Calculated properties

1. Zn2TeSe [P-4m2]: DFT-PBE E_mix (ref. ZnSe and ZnTe, both F-43m) 22.61 meV atom⁻¹